First-principles data

Compound  Space group  Case  Method  Remark  Result
Pca2_1 ZrO2 (110) slab in vacuum (8 cation layers)  -  polar axis [001], 1 added O (peroxo) per side per 37 Å² cell  r2SCAN+rVV10  not checked against measurements; rough  triplet–singlet energy difference (positive when the singlet is lower) 3.5 eV
Si-doped antipolar orthorhombic Pbca HfO2 with 6.25% of the cation sites occupied by Si  -  ε_xx = ε_yy = -1% referred to the polar phase's (111) plane, this phase's own lowest-energy orientation, one SQS realization, Hf30Si2O64  LDA  not checked against measurements  energy above the polar Pca2_1 film 0.9 meV per formula unit
α-quartz SiO2  P3221  Ga on Si's site next to interstitial H, charge -1, spin 1/2, about C1 symmetry, nucleus: O with 1 Si at 1.57 Å and 1 Ga at 1.82 Å, 1.82 Å from the atom with the most spin  DD-PBE0 on HSE06 geometries  this charge is never the stable one  a_iso(¹⁷O) -93.2 MHz; A_dip(¹⁷O) (A∥ = A_iso + 2A_dip) -10.0 MHz; electric quadrupole interaction constant eQV_zz/h of O-17 -4.84 MHz; ∫(ρ↑ − ρ↓) dV over the atom's Voronoi cell 0.069 electrons
ZnTe  F-43m  substitutional Si impurity at the Te site  r2SCAN+rVV10  this charge state isn't settled  silicon Bader net charge at a total defect charge of 0 -0.20 e
SiCl2/Mo(111)  -  -  r2SCAN+rVV10//rev-vdW-DF2  the same calculation in rev-vdW-DF2 missed its lab check; some starts fell apart, so it may be short-lived  binding energy to the surface (negative if bound) -3.86 eV; E_form (ref. HCl(g), SiH4(g), H2(g)) -3.77 eV
gas-phase reaction AuCl(thf) → AuCl + THF  -  thf: tetrahydrofuran  PBE0-D3(BJ)  this method missed its lab check  bond-breaking enthalpy at 298 K 132.1 kJ mol⁻¹; reaction entropy at 298 K and 1 bar 150 J/(mol K)
amorphous In-Ga-Zn oxide (In:Ga:Zn = 1:3:6)  -  O atom (neighbours Ga at 1.85 Å (which has 4 O), Zn at 2.07 Å (5 O), In at 2.26 Å (5 O), Zn at 2.41 Å (4 O); 2.43 Å from the defect) at an O vacancy (charge +1; the missing O was bonded to 1 Ga and 2 Zn; nearest metals Zn at 1.6 Å, Ga at 1.8 Å, Zn at 2.4 Å, Zn at 2.6 Å and Ga at 2.8 Å)  r2SCAN  not checked against measurements; a learned potential made the glass; this form is never the stable one in HSE06  Fermi contact coupling A_iso of ¹⁷O -52.8 MHz; principal ¹⁷O HFCC (smallest in magnitude) -37.5 MHz; principal ¹⁷O HFCC (middle in magnitude) -37.5 MHz; ¹⁷O hyperfine principal value (largest in magnitude) -83.2 MHz
amorphous InGaO_x (In/Ga = 1/5)  -  In atom (neighbours O at 2.07, 2.08, 2.13, 2.15 and 2.15 Å; nearest metal Ga at 2.93 Å; 3.0 Å from the defect) at an O vacancy (charge +2; the missing O was bonded to 2 In and 2 Ga; nearest metals Ga at 2.0 Å, In at 2.4 Å, In at 3.0 Å, Ga at 3.1 Å and In at 3.3 Å)  HSE06 ΔSCF on r2SCAN geometries  not checked against measurements; a learned potential made the glass; includes a lasting rearrangement of the glass; without the cell's charged background, about 0.2 eV higher per unit of positive charge  In 3d core-level shift (CLS) from the mean In binding energy in the pristine film 0.39 eV
gaseous NbH  -  name: niobium monohydride  r2SCAN-D4//ωB97X-D3(BJ)  not checked against measurements  vertical IP 7.27 eV; adiabatic ionization energy (AIE) 7.26 eV; EA_vert 0.52 eV
N_O defect in a-In-Ga-O (In/Ga = 3/1)  -  O site, d(O–In) = 2.15, 2.16, 2.17, 2.21 Å in the pristine structure  HISS  a learned potential made the glass; not checked against measurements, and a related check on crystals missed; one site in one model; includes a lasting rearrangement of the glass  (+/-) thermodynamic transition level below the conduction band edge 1.62 eV; (+/-) thermodynamic transition level above the valence band edge 1.52 eV
single molybdenum adatom on the (111) surface of iridium with quarter-monolayer iodine coverage  -  -  PBEsol  not checked against measurements; the adatom is metastable, as it's lower once it enters or rearranges the surface; the added element's arrangement is assumed  lowest hopping diffusion barrier 0.579 eV
S in place of Si at the coincidence phase boundary where Si-terminated NiSi2(111) meets Si-terminated 3C-SiC(111)  -  solute occupying an Si site 2.5 Å from the interface plane, one per 1.13 nm², surface cells matched 9:13, rotated by 13.9°, SiC strained 2.9% and 2.9%  r2SCAN  not checked against measurements; an idealized interface, with no sites tried inside the SiC  energy of the segregated solute minus that of the solute on a substitutional site in bulk NiSi2 -0.02 eV